Calculated properties

Calculations on CH₄/C54-TiSi₂(131) (Si/Ti-terminated, axis convention a < b < c) with optB88-vdW//rev-vdW-DF2 (remark: the same calculation in rev-vdW-DF2 missed its lab check) yield an adsorption energy (negative if bound) of -0.46 eV.

Calculations on gold in an interstitial position in monoclinic HfO₂ (charge +2, spin 1/2, about Ci symmetry, nucleus: Au with 4 O at 2.09 to 2.10 Å and 2 Hf at 2.61 Å, part of the defect and with the most spin) with DD-PBE0 on HSE06 geometries (remark: transition-metal guests' couplings missed their lab check; this charge is never the stable one; the orbital term is left out, and may be large) yield an isotropic ¹⁹⁷Au hyperfine coupling a of -229 MHz and an axial ¹⁹⁷Au hyperfine coupling b (A∥ = a + 2b) of -21.8 MHz.

With transition-state theory on ωB97M-V//r2SCAN+rVV10, we obtain for the reaction H(g) + H* → H2(g) (abstraction by a radical) at a surface C atom on H-covered 4H-SiC(000-1) (0.98 nm² cell) (remark: r2SCAN+rVV10 missed its lab check on barriers) a log10 of the rate of crossing the barrier in s⁻¹ (from the gas at 1 Torr, per free site, 1100 °C) of 4.7, a log10 of the rate of crossing the barrier in s⁻¹ (from the gas at 1 Torr, per free site, 1350 °C) of 4.9 and a log10 of the rate of crossing the barrier in s⁻¹ (from the gas at 1 Torr, per free site, 1600 °C) of 5.0.

Calculations on gaseous NCl⁺ (doublet, cation of: nitrogen monochloride) with ωB97X-D3(BJ) yield a Hirshfeld charge on the N atom of 0.28 e, a Hirshfeld charge on the Cl atom of 0.72 e, a Hirshfeld spin population on the N atom of 0.72 and a Hirshfeld spin population on the Cl atom of 0.28.